Task: estimate the DD-PBE0 on HSE06 geometries result for Rh on Ge's site in rutile GeO2 in P42/mnm (charge +1, spin 1, about D2h symmetry, nucleus: Rh with 6 O at 1.91 to 1.92 Å, part of the defect and with the most spin) (remark: transition-metal guests' couplings missed their lab check; the orbital term is left out, and may be large).
Answer: ¹⁰³Rh isotropic hyperfine coupling constant A_iso 38.6 MHz and anisotropic ¹⁰³Rh hyperfine constant b (A∥ = a + 2b) -10.5 MHz

Q: What does r2SCAN on HSE06 geometries give for interstitial Rh in α-Al2O3 in R-3c (charge +2, spin 1/2, about Ci symmetry, nucleus: Rh with 6 O at 2.01 to 2.16 Å and 2 Al at 2.27 to 2.28 Å, part of the defect and with the most spin) (remark: transition-metal guests' couplings missed their lab check; the orbital term is left out, and may be large)?
A: The ¹⁰³Rh isotropic hyperfine coupling constant A_iso is 53.4 MHz and the anisotropic ¹⁰³Rh hyperfine constant b (A∥ = a + 2b) is -23.5 MHz.

Task: estimate the HSE06 result for a rhodium-for-silicon substitution in 4H-carborundum (4H polytype, charge 0, spin 1/2, on the hexagonal site of Si, about Cs symmetry, nucleus: Rh with 4 C at 1.98 to 2.06 Å, part of the defect and with the most spin) (remark: transition-metal guests' couplings missed their lab check; the orbital term is left out, and may be large).
Answer: ¹⁰³Rh isotropic hyperfine coupling constant A_iso 21.6 MHz and anisotropic ¹⁰³Rh hyperfine constant b (A∥ = a + 2b) -23.4 MHz